Simulation summary

[r²SCAN] SrCa2Pd2 (space group P4/mbm): bulk modulus = 41 GPa